crystal  symmetry  functional  result
TaNiPtCu  I-4m2  r2SCAN  Vzz(Ta) 0.86 ×10²¹ V/m²; modulus of the tantalum nuclear quadrupole coupling e²Qq/h 66.2 MHz; highest NQR transition frequency for Ta 14.2 MHz
BaIr2  P6/mmm  r2SCAN  Vzz(Ir) 16.2 ×10²¹ V/m²; asymmetry parameter of the electric field gradient at Ir 0.67
Sc2AuAl3  R-3m  r2SCAN  Vzz(Au) 7.16 ×10²¹ V/m²; asymmetry parameter of the electric field gradient at Au 0.00
MgPt2Cu  P4/mmm  r2SCAN  Vzz(Pt) 13.9 ×10²¹ V/m²; asymmetry parameter of the electric field gradient at Pt 0.80
AuO(OH)  P-1  r2SCAN  Vzz(H) 0.92 ×10²¹ V/m²; asymmetry parameter of the electric field gradient at H 0.21; modulus of the hydrogen nuclear quadrupole coupling e²Qq/h 0.064 MHz; highest NQR transition frequency for H 0.051 MHz
NiPtCuSn  Pmmm  r2SCAN  Vzz(Pt) -14.5 ×10²¹ V/m²; asymmetry parameter of the electric field gradient at Pt 0.62
AuCrSe2  R-3m  r2SCAN  Vzz(Au) -41.6 ×10²¹ V/m²; asymmetry parameter of the electric field gradient at Au 0.00; modulus of the gold nuclear quadrupole coupling e²Qq/h 550 MHz; highest NQR transition frequency for Au 275 MHz
Sc3RhPdPtGa3  P-6  r2SCAN  Vzz(Pt) 41.9 ×10²¹ V/m²; asymmetry parameter of the electric field gradient at Pt 0.00
Zr5Ru4Ir  P4/mmm  r2SCAN  Vzz(Ir) -8.33 ×10²¹ V/m²; asymmetry parameter of the electric field gradient at Ir 0.00; modulus of the iridium nuclear quadrupole coupling e²Qq/h 164 MHz; highest NQR transition frequency for Ir 82.2 MHz
La3FeCu  C2/m  r2SCAN  Vzz(Fe) 3.86 ×10²¹ V/m²; asymmetry parameter of the electric field gradient at Fe 0.11; Vzz(Cu) -5.34 ×10²¹ V/m²; asymmetry parameter of the electric field gradient at Cu 0.26; modulus of the copper nuclear quadrupole coupling e²Qq/h 28.4 MHz; highest NQR transition frequency for Cu 14.4 MHz
Pd6AuBi  P4/mmm  r2SCAN  Vzz(Au) -2.00 ×10²¹ V/m²; asymmetry parameter of the electric field gradient at Au 0.00; modulus of the gold nuclear quadrupole coupling e²Qq/h 26.4 MHz; highest NQR transition frequency for Au 13.2 MHz; Vzz(Bi) -0.23 ×10²¹ V/m²
Ca4AuN2  Cmcm  r2SCAN  Vzz(Au) 19.9 ×10²¹ V/m²; asymmetry parameter of the electric field gradient at Au 0.79; modulus of the gold nuclear quadrupole coupling e²Qq/h 263 MHz; highest NQR transition frequency for Au 144 MHz
LaRuIrP2  I-4m2  r2SCAN  Vzz(Ru) 0.89 ×10²¹ V/m²
Sc3Au2Ga3  P-62m  r2SCAN  Vzz(Au) 10.3 ×10²¹ V/m²; asymmetry parameter of the electric field gradient at Au 0.00
NbCuAuZn  P4mm  r2SCAN  Vzz(Au) -7.07 ×10²¹ V/m²; asymmetry parameter of the electric field gradient at Au 0.00; modulus of the gold nuclear quadrupole coupling e²Qq/h 93.6 MHz; highest NQR transition frequency for Au 46.8 MHz
Sr2HgNpO6  C2/m  r2SCAN  Vzz(Hg) 29.6 ×10²¹ V/m²; asymmetry parameter of the electric field gradient at Hg 0.27